Q: What does SCAN+rVV10 give for rhombohedral ZnHg₂MgS₄ (R3m)?
A: The directionally averaged hole effective mass (harmonic mean) is 0.284 mₑ.

Task: estimate the DFT (r2SCAN) result for hexagonal Ga₄Se₃S (P6₃mc) (uniaxial [11̄00] strain of -1.2%).
Answer: directionally averaged hole effective mass (harmonic mean) 0.365 mₑ

Task: estimate the GLLB-SC result for HfS3 (P21/m) (+1.5% uniaxial strain along [100]).
Answer: directionally averaged hole effective mass (harmonic mean) 0.899 mₑ

Q: What does PBEsol+D3(BJ) give for phenanthrene (C₁₄H₁₀) (under 2 GPa pressure)?
A: The directionally averaged hole effective mass (harmonic mean) is 1.847 mₑ.

Task: estimate the AM05 result for LiAg2TaSe4 (P-42m).
Answer: directionally averaged hole effective mass (harmonic mean) 0.745 mₑ, Voigt–Reuss–Hill shear modulus 8.83 GPa, modulus of elasticity (Hill average) 22.82 GPa, elastic constant C11 51.37 GPa and elastic constant C12 10.44 GPa

Q: What does MS0 give for cubic GaRhNbLi (F4̄3m)?
A: The directionally averaged hole effective mass (harmonic mean) is 0.280 mₑ.

Task: estimate the r²SCAN-L result for tetragonal Sr₄TeSe₃ (P4/mmm).
Answer: directionally averaged hole effective mass (harmonic mean) 0.454 mₑ

Task: estimate the rVV10 result for triclinic C₄H₈N₁₀O₈ (P1̄) (remark: doubtful).
Answer: directionally averaged hole effective mass (harmonic mean) 5.138 mₑ

Task: estimate the DFT (r2SCAN) result for monoclinic Al₂SSe₂ (Cc).
Answer: directionally averaged hole effective mass (harmonic mean) 1.585 mₑ

Task: estimate the DFT (PBEsol) result for Mg7SnO8 (R-3m).
Answer: directionally averaged hole effective mass (harmonic mean) 1.351 mₑ

Q: What does r²SCAN+D3(BJ) give for monoclinic SiSSe (P2₁/c) (remark: doubtful)?
A: The directionally averaged hole effective mass (harmonic mean) is 1.781 mₑ.

Task: estimate the DFT (r2SCAN) result for orthorhombic MgCaSrPAs (Cmc2₁).
Answer: directionally averaged hole effective mass (harmonic mean) 0.524 mₑ